Calculated properties

r2SCAN+D3(BJ)-ATM run on CuPd (space group R-3m, rhombohedral), lattice parameters set to PdAg values finished: resistivity times mean free path, ρλ (in the basal plane) = 7.953 10⁻¹⁶ Ω m², resistivity times mean free path, ρλ (along c) = 12.45 10⁻¹⁶ Ω m²
r2SCAN+rVV10 run on AgTi2Zr (space group P4/mmm, tetragonal) finished: resistivity times mean free path, ρλ (in the basal plane) = 14.54 10⁻¹⁶ Ω m², resistivity times mean free path, ρλ (along c) = 19.83 10⁻¹⁶ Ω m²
GGA-PBEsol run on TaVSi2As2 (space group P4mm) finished: resistivity times mean free path, ρλ (in the basal plane) = 44.96 10⁻¹⁶ Ω m², resistivity times mean free path, ρλ (along c) = 38.15 10⁻¹⁶ Ω m², Poisson's ratio (Hill average) = 0.226, longitudinal speed of sound in a polycrystal = 6.228 km/s, transverse speed of sound in a polycrystal = 3.704 km/s, elastic Debye temperature = 496.1 K
GGA-PBEsol run on Zn2AgAu2La (space group P-3m1, trigonal) finished: resistivity times mean free path, ρλ (in the basal plane) = 10.76 10⁻¹⁶ Ω m², Poisson's ratio (Hill average) = 0.369, longitudinal speed of sound in a polycrystal = 3.504 km/s, transverse speed of sound in a polycrystal = 1.598 km/s, elastic Debye temperature = 199.4 K
r²SCAN run on TiZn (space group P4/mmm) finished: resistivity times mean free path, ρλ (in the basal plane) = 7.853 10⁻¹⁶ Ω m², resistivity times mean free path, ρλ (along c) = 13.10 10⁻¹⁶ Ω m²
GGA-PBEsol run on InHf5 (space group P-62m, hexagonal) finished: resistivity times mean free path, ρλ (in the basal plane) = 21.60 10⁻¹⁶ Ω m², resistivity times mean free path, ρλ (along c) = 17.57 10⁻¹⁶ Ω m², Poisson's ratio (Hill average) = 0.276, longitudinal speed of sound in a polycrystal = 3.848 km/s, transverse speed of sound in a polycrystal = 2.139 km/s, elastic Debye temperature = 255.5 K
r²SCAN run on hcp metallic silver finished: resistivity times mean free path, ρλ (in the basal plane) = 8.322 10⁻¹⁶ Ω m², resistivity times mean free path, ρλ (along c) = 8.784 10⁻¹⁶ Ω m²
GGA-PBEsol run on AuMo2C (space group R-3m, rhombohedral), lattice parameters set to Nb2AuC values finished: resistivity times mean free path, ρλ (in the basal plane) = 10.68 10⁻¹⁶ Ω m², resistivity times mean free path, ρλ (along c) = 8.907 10⁻¹⁶ Ω m²
GGA-PBEsol run on Si2CGe (space group P-4m2, tetragonal), under an applied pressure of 5 GPa finished: resistivity times mean free path, ρλ (in the basal plane) = 16.21 10⁻¹⁶ Ω m², resistivity times mean free path, ρλ (along c) = 44.23 10⁻¹⁶ Ω m²
r²SCAN run on Cu2AgPt (space group P4mm, tetragonal), lattice parameters set to NiAgCu2 values finished: resistivity times mean free path, ρλ (in the basal plane) = 7.954 10⁻¹⁶ Ω m², resistivity times mean free path, ρλ (along c) = 10.66 10⁻¹⁶ Ω m²
GGA-PBEsol run on Sn2GaCuBa (space group I4mm, tetragonal) finished: resistivity times mean free path, ρλ (in the basal plane) = 13.69 10⁻¹⁶ Ω m², resistivity times mean free path, ρλ (along c) = 28.14 10⁻¹⁶ Ω m², Poisson's ratio (Hill average) = 0.251, longitudinal speed of sound in a polycrystal = 3.853 km/s, transverse speed of sound in a polycrystal = 2.221 km/s, elastic Debye temperature = 254.8 K
optB88-vdW run on CuMgBa2 (space group R3m, rhombohedral) finished: resistivity times mean free path, ρλ (in the basal plane) = 19.75 10⁻¹⁶ Ω m², resistivity times mean free path, ρλ (along c) = 32.36 10⁻¹⁶ Ω m²
r²SCAN run on SnPd2Ti (space group P4/mmm, tetragonal) finished: resistivity times mean free path, ρλ (in the basal plane) = 13.70 10⁻¹⁶ Ω m², resistivity times mean free path, ρλ (along c) = 37.48 10⁻¹⁶ Ω m²
GGA-PBEsol run on PtSiP2 (space group P-4m2), on the lattice of NiSiP2 finished: resistivity times mean free path, ρλ (in the basal plane) = 16.42 10⁻¹⁶ Ω m², resistivity times mean free path, ρλ (along c) = 23.55 10⁻¹⁶ Ω m²
r²SCAN run on Ag2CuZr (space group I-4m2, tetragonal), lattice parameters set to ZrAuAg2 values finished: resistivity times mean free path, ρλ (in the basal plane) = 10.64 10⁻¹⁶ Ω m², resistivity times mean free path, ρλ (along c) = 17.96 10⁻¹⁶ Ω m²
r²SCAN run on CaScSe2 (space group P4/mmm), on the lattice of CaYSe2 finished: resistivity times mean free path, ρλ (in the basal plane) = 18.19 10⁻¹⁶ Ω m², resistivity times mean free path, ρλ (along c) = 19.94 10⁻¹⁶ Ω m²
r²SCAN run on rocksalt zirconium(III) nitride, uniaxial [111] strain of +1.5% finished: resistivity times mean free path, ρλ (in the basal plane) = 6.923 10⁻¹⁶ Ω m², resistivity times mean free path, ρλ (along c) = 6.717 10⁻¹⁶ Ω m², energy relative to the unstrained cell = 2.825 meV/atom, uniaxial stress, positive in tension = 4.968 GPa
GGA-PBEsol run on AlZr2Hf (space group P4/mmm, tetragonal) finished: resistivity times mean free path, ρλ (in the basal plane) = 13.71 10⁻¹⁶ Ω m², resistivity times mean free path, ρλ (along c) = 16.21 10⁻¹⁶ Ω m², Poisson's ratio (Hill average) = 0.262, longitudinal speed of sound in a polycrystal = 4.897 km/s, transverse speed of sound in a polycrystal = 2.780 km/s, elastic Debye temperature = 338.5 K
r²SCAN run on PtZrHf2 (space group P4/mmm, tetragonal) finished: resistivity times mean free path, ρλ (in the basal plane) = 11.02 10⁻¹⁶ Ω m², resistivity times mean free path, ρλ (along c) = 15.51 10⁻¹⁶ Ω m²
GGA-PBEsol run on Ti2Hf3Sc (space group P-62m, hexagonal) finished: resistivity times mean free path, ρλ (in the basal plane) = 17.18 10⁻¹⁶ Ω m², resistivity times mean free path, ρλ (along c) = 27.81 10⁻¹⁶ Ω m², Poisson's ratio (Hill average) = 0.275, longitudinal speed of sound in a polycrystal = 4.345 km/s, transverse speed of sound in a polycrystal = 2.421 km/s, elastic Debye temperature = 294.8 K
GGA-PBEsol run on ZnIrSr2C (space group P4/mmm, tetragonal) finished: resistivity times mean free path, ρλ (in the basal plane) = 22.36 10⁻¹⁶ Ω m², resistivity times mean free path, ρλ (along c) = 9.331 10⁻¹⁶ Ω m², Poisson's ratio (Hill average) = 0.276, longitudinal speed of sound in a polycrystal = 4.242 km/s, transverse speed of sound in a polycrystal = 2.359 km/s, elastic Debye temperature = 277.4 K
r²SCAN run on MgNi2Al (space group P4/mmm) finished: resistivity times mean free path, ρλ (in the basal plane) = 7.943 10⁻¹⁶ Ω m², resistivity times mean free path, ρλ (along c) = 8.452 10⁻¹⁶ Ω m²
GGA-PBEsol run on Pt3Zr2Ca (space group P4/mmm, tetragonal) finished: resistivity times mean free path, ρλ (in the basal plane) = 9.247 10⁻¹⁶ Ω m², resistivity times mean free path, ρλ (along c) = 21.48 10⁻¹⁶ Ω m², Poisson's ratio (Hill average) = 0.348, longitudinal speed of sound in a polycrystal = 3.696 km/s, transverse speed of sound in a polycrystal = 1.786 km/s, elastic Debye temperature = 221.7 K
GGA-PBEsol run on GaNb2P (space group R-3m, rhombohedral), lattice parameters set to Zr2GaP values finished: resistivity times mean free path, ρλ (in the basal plane) = 11.95 10⁻¹⁶ Ω m², resistivity times mean free path, ρλ (along c) = 11.35 10⁻¹⁶ Ω m²